the aqueous cleavage of the Hf-O bond of Hf(OH)3-OHf(OH)3 (a cluster model of HfO2) by F⁻, 3 further explicit waters, etchant at 1 mol/L, a path on which the metal first binds the new group / ωB97M-V/C-PCM//B3LYP-D4 (remark: this method missed its lab check; the change with temperature is unreliable; the metal has fewer neighbors than in many solids, so may react far more easily than its film; the metal may hold too few waters; ωB97M-V's barriers on metals are below measured ones; forms with a further bridge, which can be much lower, were left out) / base-10 logarithm of the per-bond Eyring rate in s⁻¹ at 80 °C and an etchant concentration of 1 mol L⁻¹ 3.1
Ge–Ge bond oxidation in Ge(OH)F2-GeH3 (a germanium cluster model) by H2O2 in aqueous solution, 3 more waters included explicitly, 1 mol dm⁻³ etchant, oxidation proceeds stepwise / r2SCAN-D4/SMD//B3LYP-D4 (remark: this method missed its lab check; the change with temperature is unreliable; B3LYP-D4 and ωB97M-V disagree, so the saddle may be misplaced; a lower path may exist; ωB97M-V's barriers for Ge and SiGe are far above those from measured etch rates) / base-10 logarithm of the per-bond Eyring rate in s⁻¹ at 80 °C and an etchant concentration of 1 mol L⁻¹ 0.6
the aqueous cleavage of the Si-N bond of Si(NHSiH3)F2-NHSiH3 (a cluster model of silicon nitride) by H3PO4 with H3O⁺, 3 further explicit waters, etchant at 1 mol/L, its parts already together, associative path / PBE0-D3(BJ)/SMD//B3LYP-D4 (remark: this method missed its lab check; the change with temperature is unreliable; ωB97M-V's Si-N barriers are far below those from measured etch rates) / log10 of the reaction rate per bond in 1/s from the Eyring equation at 80 °C with the preassociated etchant complex at 1 M 3.9 / log10 of the reaction rate per bond in 1/s from the Eyring equation at 160 °C with the preassociated etchant complex at 1 M 3.8
aqueous-phase attack of the HF2⁻ ion that cleaves the Si–N bond of SiF3-NHSi(NH2)3 (a cluster representing silicon nitride), 3 extra explicit H2O, [etchant] = 1 M, associative pathway / PBE0-D3(BJ)/SMD//B3LYP-D4 (remark: this method missed its lab check; the change with temperature is unreliable; another path, with a much lower barrier, may be taken instead; ωB97M-V's Si-N barriers are far below those from measured etch rates) / base-10 logarithm of the per-bond Eyring rate in s⁻¹ at 80 °C and an etchant concentration of 1 mol L⁻¹ 5.9
Si(SiH3)3-Cl + OH⁻ (Si-Cl cleavage in water, cluster model of halogen-etched Si), no further explicit solvent waters, etchant at 1 M, direct pathway, no adduct / r2SCAN-D4/SMD//B3LYP-D4 (remark: this method missed its lab check; the change with temperature is unreliable; rough, as its top isn't a saddle; with so few waters the barrier may be far off) / base-10 logarithm of the per-bond Eyring rate in s⁻¹ at 80 °C and an etchant concentration of 1 mol L⁻¹ 9.4
the aqueous cleavage of the Si-N bond of Si(OH)3-NHSiH3 (a cluster model of silicon nitride) by HF2⁻, 4 further explicit waters, etchant at 1 mol/L, associative path / ωB97M-V/C-PCM//B3LYP-D4 (remark: this method missed its lab check; the change with temperature is unreliable; ωB97M-V's Si-N barriers are far below those from measured etch rates) / base-10 logarithm of the per-bond Eyring rate in s⁻¹ at 80 °C and an etchant concentration of 1 mol L⁻¹ 3.3
Si–O bond cleavage in Si(OH)2F-OSiH3 (a cluster model of SiO2) by HF in aqueous solution, 4 extra explicit H2O, [etchant] = 1 M, associative pathway / LC-ωPBE-D3(BJ)/SMD//B3LYP-D4 (remark: this method missed its lab check; the change with temperature is unreliable) / base-10 logarithm of the per-bond Eyring rate in s⁻¹ at 80 °C and an etchant concentration of 1 mol L⁻¹ 4.9
the aqueous cleavage of the Si-Si bond of SiH(SiH3)2-SiH3 (a cluster model of silicon) by HF2⁻, no further explicit waters, etchant at 1 mol/L, direct path with no adduct / DLPNO-CCSD(T)/CBS//B3LYP-D4 plus ωB97M-V/SMD solvation (remark: this method missed its lab check; the change with temperature is unreliable; B3LYP-D4 and ωB97M-V disagree, so the saddle may be misplaced; a lower path may exist; with so few waters the barrier may be far off) / base-10 logarithm of the per-bond Eyring rate in s⁻¹ at 80 °C and an etchant concentration of 1 mol L⁻¹ -1.7
cleavage of Si(SiH3)(OH)2-H at the Si-H bond by F⁻ in the presence of NH4⁺ in aqueous solution, as a model of silicon, reactants plus 3 explicit H2O, preformed etchant complex conc. 1 M, associative mechanism / DLPNO-CCSD(T)/CBS//B3LYP-D4 plus ωB97M-V/SMD solvation (remark: this method missed its lab check; the change with temperature is unreliable) / log10 of the reaction rate per bond in 1/s from the Eyring equation at 80 °C with the preassociated etchant complex at 1 M 1.0
aqueous-phase silicon–nitrogen bond scission by two HF in silicon nitride modeled as the Si(NHSiH3)(NH2)2-NHSiH3 cluster, reactants plus 3 explicit H2O, preformed etchant complex conc. 1 M, associative mechanism / r2SCAN-D4/SMD//B3LYP-D4 (remark: this method missed its lab check; the change with temperature is unreliable; probably overstates the barrier, as another protonated group would leave first; ωB97M-V's Si-N barriers are far below those from measured etch rates) / log10 of the reaction rate per bond in 1/s from the Eyring equation at 80 °C with the preassociated etchant complex at 1 M 5.9
neutral Si–O bond hydrolysis in Si(OSiH3)(OH)2–OSiH3 (SiO2 cluster model) in water, 2 additional explicit water molecules, pure water, associative mechanism / DLPNO-CCSD(T)/CBS//B3LYP-D4 plus ωB97M-V/SMD solvation (remark: this method missed its lab check; the change with temperature is unreliable) / log10 of the per-bond transition state theory rate in s⁻¹ at 80 °C in pure H2O -4.1 / log10 of the per-bond transition state theory rate in s⁻¹ at 160 °C in pure H2O -3.0
the aqueous cleavage of the Ge-Ge bond of Ge(OGeH3)(GeH3)2-GeH3 (a cluster model of germanium under its native oxide) by HF2⁻, 3 further explicit waters, etchant at 1 mol/L, direct path with no adduct / LC-ωPBE-D3(BJ)/SMD//B3LYP-D4 (remark: this method missed its lab check; the change with temperature is unreliable; ωB97M-V's barriers for Ge and SiGe are far above those from measured etch rates) / base-10 logarithm of the per-bond Eyring rate in s⁻¹ at 80 °C and an etchant concentration of 1 mol L⁻¹ -9.5
the aqueous cleavage of the Hf-O bond of Hf(OH)3-OHf(OH)3 (a cluster model of HfO2) by HF2⁻, no further explicit waters, etchant at 1 mol/L, a path on which the metal first binds the new group / LC-ωPBE-D3(BJ)/SMD//B3LYP-D4 (remark: this method missed its lab check; a lower path may exist; the metal has fewer neighbors than in many solids, so may react far more easily than its film; the metal may hold too few waters; with so few waters the barrier may be far off; ωB97M-V's barriers on metals are below measured ones; forms with a further bridge, which can be much lower, were left out) / base-10 logarithm of the per-bond Eyring rate in s⁻¹ at 25 °C and an etchant concentration of 1 mol L⁻¹ 2.3
H3O⁺-mediated Si–C bond hydrolysis in Si(OH)3–CH3 (low-k SiCOH cluster model) in aqueous solution, 4 additional explicit water molecules, 1 M etchant, dissociative pathway / PBE0-D3(BJ)/SMD//B3LYP-D4 (remark: this method missed its lab check; the change with temperature is unreliable; a structure keeps a stray imaginary mode; probably too high, as the hydronium must stay beside the bond) / base-10 logarithm of the per-bond Eyring rate in s⁻¹ at 80 °C and an etchant concentration of 1 mol L⁻¹ -12.2 / base-10 logarithm of the per-bond Eyring rate in s⁻¹ at 160 °C and an etchant concentration of 1 mol L⁻¹ -9.2
cleavage of the Si–Ge bond by aqueous HF2⁻ in the SiF3-Ge(SiH3)3 cluster model of SiGe, 3 extra explicit H2O, [etchant] = 1 M, associative pathway / PBE0-D3(BJ)/SMD//B3LYP-D4 (remark: this method missed its lab check; the change with temperature is unreliable; the vibrations don't confirm a saddle; ωB97M-V's barriers for Ge and SiGe are far above those from measured etch rates) / base-10 logarithm of the per-bond Eyring rate in s⁻¹ at 80 °C and an etchant concentration of 1 mol L⁻¹ 7.0
neutral Ge–O bond hydrolysis in Ge(OGeH3)2(OH)–OGeH3 (GeO2 cluster model) in water, 3 additional explicit water molecules, pure water, associative mechanism / r2SCAN-D4/SMD//B3LYP-D4 (remark: this method missed its lab check; the change with temperature is unreliable) / log10 of the per-bond transition state theory rate in s⁻¹ at 80 °C in pure H2O 4.0 / log10 of the per-bond transition state theory rate in s⁻¹ at 160 °C in pure H2O 3.8